* Ca3Ga (Fm-3m): GGA-PBEsol E_f -0.13 eV/atom